HSE06 gives V_As near the Al₂O₃/As-terminated In₀.₅Ga₀.₅As(001) interface (6.8 Å into the In0.5Ga0.5As from interface 1, the upper As-terminated (001) face of In0.5Ga0.5As against Al2O3, at a site bonded to 2 Ga + 2 In) (remark: one site in one model; the defect moves or rebonds away from this site) a net spin moment (charge state -3) of 0.00 μB and a shortest distance across the vacancy, Ga-In (charge state -3) of 2.66 Å.

HSE06+D3(BJ) predicts that O at an interstitial site near the interface between the MoS₂ monolayer and its amorphous HfO₂ overlayer (3.7 Å into the amorphous HfO2 from interface 2, bonded to 1 Hf + 1 O at charge +1, bonded to 3 Hf at charge -2) (remark: one site in one model; the defect moves or rebonds away from this site) has a net spin moment (charge state 0) of 0.00 μB, a length of the O atom's shortest bond, to Hf (charge state 0) of 1.932 Å and an intrinsic atomic orbital (IAO) charge of the O atom (charge state 0) of -0.72 e.

HSE06 predicts that an adatom of Pt on free-standing monolayer GaS (remark: such sites, shapes and spins missed their lab check) has a net spin moment (charge -2) of 0.0 μB, a distance from the Pt atom to its nearest neighbour, S (charge -2) of 2.27 Å, a height of the Pt atom above the sheet's outer atomic plane (charge -2) of 0.27 Å and a Bader charge of the Pt atom (charge -2) of -0.30 e.

HSE06 predicts that a Si dangling bond (backed by two Si and one Ge) with N in place of the Si near the interface of HfO2/SiO2 on Si0.5Ge0.5(001) strained to Si (0.6 Å into the Si0.5Ge0.5 from interface 1, the upper (001) face of Si0.5Ge0.5 against SiO2) (remark: one site in one model) has a net spin moment (charge state -2) of 0.00 μB, a length of the N atom's shortest bond, to Si (charge state -2) of 1.673 Å and an intrinsic atomic orbital (IAO) charge of the N atom (charge state -2) of -1.10 e.

HSE06 gives V_O close to the interface of SiO₂ with unstrained Si₀.₂₅Ge₀.₇₅(001) (1.5 Å into the amorphous SiO2 from interface 1, at a site bonded to 2 Si) (remark: one site in one model) a net spin moment (charge state 0) of 0.00 μB and a shortest distance across the vacancy, Si-Si (charge state 0) of 2.39 Å.

HSE06 gives a regular Si-Si bond with added NH near the interface of Si4O5N2 on Si(001) (0.1 Å into the amorphous Si4O5N2 from interface 2) (remark: one site in one model) a net spin moment (charge state +1) of 1 μB and a largest Hirshfeld spin of one atom, on Si (charge state +1) of 0.37 μB.

HSE06 predicts that a substitutional Se at the N dangling-bond site (two Si neighbours) close to the Si₃N₄/Al₀.₂₅Ga₀.₇₅N polar-face interfaces (3.3 Å into the amorphous Si3N4 from interface 1, the metal face, (0001), of Al0.25Ga0.75N against Si3N4) (remark: one site in one model) has a net spin moment (charge state +2) of 0.00 μB, a length of the Se atom's shortest bond, to Si (charge state +2) of 2.222 Å and an intrinsic atomic orbital (IAO) charge of the Se atom (charge state +2) of -0.32 e.

HSE06 gives a Ge dangling bond (backed by two Si and one Ge) with added SH near the interface of SiO2 on relaxed Si0.5Ge0.5(001) (0.9 Å into the Si0.5Ge0.5 from interface 1) (remark: one site in one model) a net spin moment (charge state 0) of 0.00 μB.